DFT results

1. Ta2InAl in I-4m2, tetragonal: MACE-MPA-0 (machine-learned potential) elastic constant C11 158.9 GPa, elastic constant C12 171.5 GPa, elastic constant C13 102.8 GPa, elastic constant C33 179.7 GPa, elastic constant C44 61.18 GPa
2. Pd6Au2Mg3Cd in I4mm, tetragonal: PBEsol (remark: doubtful: the cell is unstable against strain in DFT) elastic constant C11 223.6 GPa, elastic constant C12 43.15 GPa, elastic constant C13 120.4 GPa, elastic constant C33 182.9 GPa, elastic constant C44 67.61 GPa
3. SrTeSO6 in R3: rVV10 elastic constant C11 24.82 GPa, elastic constant C12 12.58 GPa, elastic constant C13 2.16 GPa, elastic constant C33 17.26 GPa, elastic constant C44 -0.15 GPa, highest zone-centre vibration of the computed cell 1134 cm⁻¹
4. Y2Ni6B in Fm-3m, cubic: PBEsol (remark: doubtful: the cell is unstable against strain in DFT) elastic constant C11 204.5 GPa, elastic constant C12 129.9 GPa, elastic constant C44 -28.93 GPa
5. K2AgF5 in P4/mmm, tetragonal: HSE12s (remark: doubtful: it relaxed to a cell whose proportions differ from the given one's by over 8%) elastic constant C11 37.01 GPa, elastic constant C12 5.95 GPa, elastic constant C13 6.57 GPa, elastic constant C33 74.29 GPa, elastic constant C44 -19.67 GPa, highest zone-centre vibration of the computed cell 589.6 cm⁻¹
6. CaCdZn2Te4 in P-4m2: PET-OMat-S (machine-learned potential) (remark: doubtful: the cell is unstable against strain in DFT) elastic constant C11 55.55 GPa, elastic constant C12 16.53 GPa, elastic constant C13 29.29 GPa, elastic constant C33 53.01 GPa, elastic constant C44 -0.56 GPa
7. Cu2Co in P-3m1, trigonal: SevenNet-l3i5 (machine-learned potential) elastic constant C11 241.7 GPa, elastic constant C12 123.6 GPa, elastic constant C13 66.95 GPa, elastic constant C33 307.9 GPa, elastic constant C44 20.00 GPa
8. Mg5S4Te in R3m: MACE-MPA-0+D3(BJ) (machine-learned potential) elastic constant C11 70.80 GPa, elastic constant C12 41.70 GPa, elastic constant C13 37.26 GPa, elastic constant C33 85.40 GPa, elastic constant C44 -8.16 GPa
9. KBaAgVSe4 in I-4, tetragonal: PET-OMat-S (machine-learned potential) (remark: doubtful: the cell is unstable against strain in DFT) elastic constant C11 48.16 GPa, elastic constant C12 23.85 GPa, elastic constant C13 17.61 GPa, elastic constant C33 43.00 GPa, elastic constant C44 5.86 GPa
10. Au2CuSi in P4/mmm, tetragonal: MACE-MPA-0 (machine-learned potential) elastic constant C11 125.9 GPa, elastic constant C12 112.7 GPa, elastic constant C13 100.0 GPa, elastic constant C33 203.8 GPa, elastic constant C44 -8.21 GPa
11. MgCrO2 in P4/mmm, tetragonal: HSE06 (remark: not the ground state; doubtful: it relaxed to a cell whose proportions differ from the given one's by over 8%) elastic constant C11 252.4 GPa, elastic constant C12 95.86 GPa, elastic constant C13 87.53 GPa, elastic constant C33 484.9 GPa, elastic constant C44 110.6 GPa, largest spin moment on one atom 3.338 μB
12. Cd3SnSe4 in I-42m: LDA (remark: doubtful: the cell is unstable against strain in DFT) elastic constant C11 57.92 GPa, elastic constant C12 46.67 GPa, elastic constant C13 45.95 GPa, elastic constant C33 57.79 GPa, elastic constant C44 -12.46 GPa
13. PbAu2ZnGa in P3m1, trigonal: PET-MAD-S 1.6 (machine-learned potential) (remark: doubtful: it relaxed to a cell whose proportions differ from the given one's by over 8%) elastic constant C11 60.61 GPa, elastic constant C12 59.00 GPa, elastic constant C13 56.13 GPa, elastic constant C33 62.53 GPa, elastic constant C44 4.47 GPa
14. BiTeO in I4/mmm: SevenNet-0 (machine-learned potential) (remark: doubtful: it relaxed to a cell whose proportions differ from the given one's by over 8%) elastic constant C11 72.24 GPa, elastic constant C12 58.14 GPa, elastic constant C13 40.12 GPa, elastic constant C33 70.91 GPa, elastic constant C44 -1.46 GPa
15. LiN3 in R-3m, rhombohedral: PET-MAD-S 1.6 (machine-learned potential) (remark: doubtful: the cell is unstable against strain in DFT) elastic constant C11 59.55 GPa, elastic constant C12 20.36 GPa, elastic constant C13 16.27 GPa, elastic constant C33 182.1 GPa, elastic constant C44 -8.19 GPa
16. InZn2Sn in Fm-3m, cubic: PET-OMAD-S (machine-learned potential) elastic constant C11 48.21 GPa, elastic constant C12 57.00 GPa, elastic constant C44 1.79 GPa